[Bi(NO<sub>3</sub>)(OH)(H<sub>2</sub>O)<sub>5</sub>]⁺(aq), pentagonal bipyramidal, singlet, ligand bound by 1 O; ligand, in any protonation state: nitrate by ωB97M-V/SMD//B3LYP-D4 with 12 explicit outer waters (remark: a species may have a lower form) => total outer-water charge (IAO) 0.30 e
[Hf(H<sub>2</sub>P<sub>2</sub>O<sub>7</sub>)(OH)<sub>2</sub>(H<sub>2</sub>O)<sub>4</sub>] dissolved in water, capped trigonal prismatic, singlet, ligand bound by 1 phosphoryl O, protonated at phosphoryl O ×2; ligand, in any protonation state: pyrophosphate by ωB97M-V/SMD//B3LYP-D4 with 12 explicit outer waters => total outer-water charge (IAO) 0.20 e
[Cu(C<sub>5</sub>H<sub>7</sub>O<sub>2</sub>)<sub>2</sub>(H<sub>2</sub>O)] dissolved in water, square pyramidal, doublet, ligand bound by 4 carbonyl O; ligand, in any protonation state: acetylacetonate by ωB97M-V/SMD//B3LYP-D4 with 12 explicit outer waters => total outer-water charge (IAO) -0.16 e
aqueous [Ni(NH3)2(H2O)4]³⁺, octahedral, doublet by ωB97M-V/SMD//B3LYP-D4 with 12 explicit outer waters => total outer-water charge (IAO) 0.74 e
aqueous [Sn(HSO4)(SO4)(OH)(H2O)3], octahedral, singlet, ligand bound by 2 sulfuryl O, protonated at sulfuryl O; ligand, in any protonation state: sulfate by ωB97M-V/SMD//B3LYP-D4 with 12 explicit outer waters => total outer-water charge (IAO) 0.34 e
[Zr(C<sub>6</sub>H<sub>5</sub>O)(OH)<sub>3</sub>(H<sub>2</sub>O)<sub>2</sub>] dissolved in water, octahedral, singlet, ligand bound by 1 phenolic O; ligand, in any protonation state: phenolate by ωB97M-V/SMD//B3LYP-D4 with 12 explicit outer waters => total outer-water charge (IAO) -0.01 e
[Cu(C<sub>2</sub>H<sub>3</sub>O<sub>2</sub>)<sub>3</sub>]²⁻(aq), T-shaped, singlet, ligand bound by 3 carboxyl O; ligand, in any protonation state: acetate by ωB97M-V/SMD//B3LYP-D4 with 12 explicit outer waters => total outer-water charge (IAO) -0.68 e
aqueous [WO(C6H4O2)2(OH)]⁻, octahedral, singlet, ligand bound by 4 phenolic O; ligand, in any protonation state: catecholate by ωB97M-V/SMD//B3LYP-D4 with 12 explicit outer waters => total outer-water charge (IAO) -0.15 e
[GeF<sub>2</sub>(OH)]⁻(aq), trigonal pyramidal, S = 0 by ωB97M-V/SMD//B3LYP-D4 with 12 explicit outer waters => total outer-water charge (IAO) -0.21 e
aqueous [Cu(H2PO4)2(H2O)]⁻, trigonal planar, singlet, ligand bound by 2 phosphoryl O, protonated at phosphoryl O ×4; ligand, in any protonation state: phosphate by ωB97M-V/SMD//B3LYP-D4 with 12 explicit outer waters => total outer-water charge (IAO) -0.05 e
[Zn(C<sub>6</sub>H<sub>5</sub>N<sub>3</sub>)<sub>2</sub>(H<sub>2</sub>O)<sub>4</sub>]2+ (solvent: water), octahedral, singlet, ligand bound by 2 ring N, protonated at ring N ×2; ligand, in any protonation state: benzotriazole by ωB97M-V/SMD//B3LYP-D4 with 12 explicit outer waters (remark: a structure keeps a stray imaginary mode) => total outer-water charge (IAO) 0.39 e
[Ru(C<sub>2</sub>H<sub>4</sub>NO<sub>2</sub>)<sub>3</sub>] dissolved in water, octahedral, doublet, ligand bound by 3 amine N and 3 carboxyl O; ligand, in any protonation state: glycinate by ωB97M-V/SMD//B3LYP-D4 with 12 explicit outer waters => total outer-water charge (IAO) -0.19 e